cubic ZnTe, substitutional Cl impurity at the Te site by DD-RSH-CAM (remark: spin-orbit coupling matters here, and is left out; this method missed its lab check) → transition level above valence band (+1/-1) 2.01 eV, transition level below conduction band (+1/-1) 0.80 eV
gas-phase dissociation tBuF → CH3CF(CH2)CH3 + H, parent molecule: tert-butyl fluoride by PBE0-D3(BJ)//ωB97X-D3(BJ) (remark: not checked against measurements) → bond dissociation energy at 0 K 4.23 eV
CHCHCHCHC adsorption on Ru/Si-terminated CsCl-type RuSi(110) by r²SCAN+rVV10//rev-vdW-DF2 (remark: the same calculation in rev-vdW-DF2 missed its lab check; the surface itself rearranges) → formation energy (against CH4(g) and H2(g)) 6.59 eV
ZnF2(110), reaction Zn* + 2 F* + 2 SiI4(g) → Zn vacancy + ZnI2(g) + 2 SiFI3(g) at a top Zn atom (originally bonded to 5 F), 1.65 nm² cell by rev-vdW-DF2//r²SCAN+rVV10 (remark: r2SCAN+rVV10 missed its lab check on which materials etch) → overall reaction energy per atom removed 0.39 eV
thermal-mode ALD Ir on Ir(111) (precursor: Ir(2,4-pentanedionate)(CO)2, co-reactant: H2O2), doses: 10 Pa for 2 s then 100 Pa for 10 s, with 5 s purges, acac: acetylacetonate by a mean-field microkinetic model on optB88-vdW//rev-vdW-DF2 (worse than guessing on published processes) (remark: this model missed its lab check; the model has no sink for the precursor's carbon, so any that stays limits growth; self-limited growth, with solid C favoured) → net Ir growth per cycle (200 °C) 1.2 atoms/nm²
2H graphite (C) by rev-vdW-DF2 → shortest C-C distance 1.423 Å
Ge in Fd-3m, Cu interstitial at an extrinsic (111) SF, charge +1 by r²SCAN (VASP) (remark: not checked against measurements) → segregation energy (on the lowest site in or beside the fault, negative if bound) -0.075 eV
NiAl in Pm-3m, isolated 0.72 nm thick (100) slab, 5 atomic layers, both faces Al-terminated, with 6.1 O atoms/nm² adsorbed in an ordered layer on the top face, 300 K, current along [010] by PBEsol on rescaled r²SCAN geometries (remark: not checked against measurements) → ballistic conductance per width (Fermi level shifted by -0.2 eV) 7.64 G₀/nm, ballistic conductance per width (Fermi level shifted by -0.1 eV) 7.37 G₀/nm, ballistic conductance per width (Fermi level shifted by +0.1 eV) 8.76 G₀/nm, ballistic conductance per width (Fermi level shifted by +0.2 eV) 8.61 G₀/nm